Calculated properties

Crystal, measured, Functional, Remark, Result
InAlP (In content 62.5%)–GaAs heterointerface grown on GaAs(110), -, HSE06 + spin-orbit coupling, -, conduction band offset (GaAs relative to In0.625Al0.375P) -0.179 eV; valence band offset (In0.625Al0.375P relative to GaAs) -0.595 eV; calculated band gap of In0.625Al0.375P 2.078 eV; calculated band gap of GaAs 1.304 eV
crystalline V3YN4 on amorphous HfO2 with 7 O/nm² between them, -, DFT-r2SCAN, a learned potential made the glass; this method failed its lab check, effective work function 3.801 eV
I-42d MgGeAs2(110) on Cmcm TlI(111), -, r2SCAN+rVV10 with HSE06 band edges, -, valence band offset (MgGeAs2 relative to TlI) 0.98 eV
cubic HoNiSb (110)/cubic InSb (110) interface, -, r2SCAN+rVV10, -, ideal work of separation 1.75 J/m2; shortest film–substrate distance 2.63 Å; potential step due to the interface dipole -0.36 eV
Fd-3m Fe3O4(100) on Fm-3m GeTe(100), -, r2SCAN+rVV10, -, shortest film–substrate distance 2.53 Å; potential step due to the interface dipole -0.38 eV
monoclinic Bi2Se3O10 (100)/tetragonal BaWO4 (112) interface, -, r2SCAN+rVV10, -, ideal work of separation 0.59 J/m2; shortest film–substrate distance 2.46 Å; potential step due to the interface dipole 1.25 eV
In0.5625Al0.1875Ga0.25As–InP heterointerface grown on InP(110), -, HSE06 + spin-orbit coupling, -, conduction band offset (InP relative to In0.5625Al0.1875Ga0.25As) 0.140 eV; valence band offset (In0.5625Al0.1875Ga0.25As relative to InP) 0.360 eV; calculated band gap of In0.5625Al0.1875Ga0.25As 0.885 eV; calculated band gap of InP 1.384 eV
cubic Al (111)/monoclinic La2SiO5 (100) interface, -, r2SCAN+rVV10, -, shortest film–substrate distance 1.83 Å; potential step due to the interface dipole 2.32 eV
tetragonal CaGeN2 (100)/monoclinic Nb2O5 (100) heterointerface, -, r2SCAN+rVV10 with HSE06 band edges, -, valence band offset (CaGeN2 relative to Nb2O5) 1.40 eV; conduction band offset (CaGeN2 relative to Nb2O5) 1.30 eV
Nb2Se/O-terminated diamond (111), -, r2SCAN with HSE06 band edges, this method failed its lab check, n-type Schottky barrier height 3.03 eV; p-type Schottky barrier height 2.26 eV
Bi(0001) on Mo2N(100) (anti-anatase structure), -, r2SCAN+rVV10, -, ideal work of separation 1.20 J/m2; Wad (capped at 2γ_metal) 0.62 J/m2; contact angle 0 degrees; interface distance d_int 2.51 Å
TiSi2/GaAs (001), "TiSi2 on GaAs: Schottky barrier for electrons 0.76 eV (after RTA, ideality factor 1.09)", r2SCAN with HSE06 band edges, this method failed a lab check: a barrier's change between two contacts on one III–V crystal; this method failed a lab check: a barrier's change between two nitrides or other such compounds on Si or Ge, n-type Schottky barrier height 0.56 eV; p-type Schottky barrier height 0.67 eV